Formula & Symmetry & System & experiment & Theory & Remark & Electron effective mass [electron masses] \\
\hline
CdZnSnO4 & Pmma & -1.6% biaxial strain in the (001) plane & - & GGA-PBE & - & 0.15 \\
HfSnGe$_{4}$Si$_{2}$O$_{16}$ & No. 12 & +4.5% shear, axes [001] and [010] & - & mBJ & - & 0.38 \\
yttrium scandium aluminum nitride (Y$_{2}$Sc$_{2}$Al$_{3}$N$_{7}$) & No. 166 & - & - & DFT-LDA & doubtful: the gap is so narrow that the bands may be inverted & 0.29 \\
PbSnSSe & No. 38 & - & - & GLLB-SC & - & 0.23 \\
Cd3Pb3S5Se & P3m1 & - & - & r2SCAN meta-GGA & - & 0.81 \\
InAlO3 & I4/mcm & - & - & GGA-PBE & - & 0.21 \\
Al$_{4}$PAs$_{3}$ & No. 25 & ε$_{biax}$ = +2.25% in the (001) plane, all other strains zero & - & RPBE & doubtful & 0.23 \\
La$_{3}$AgSiS$_{7}$ & No. 173 & (0001)-plane biaxial strain: -1% & - & PBE+D3(BJ) & - & 0.95 \\
scandium bismuth aluminum oxide (ScBi$_{2}$AlO$_{6}$) & No. 146 & (0001)-plane biaxial strain: +2% & - & AM05 & - & 0.54 \\
scandium tantalum oxide (ScTaO$_{4}$) & No. 4 & +1% strain applied along the [100] axis & - & GGA-PBE & doubtful & 2.75 \\
cubic perovskite BaTiO$_{3}$ & - & - & BaTiO3 (P4mm): electron mass = 6.5 m_e (n-type) & GLLB-SC & - & 0.76 \\
Hf2GeSiO8 & I-4m2 & - & - & r2SCAN meta-GGA & - & 0.58 \\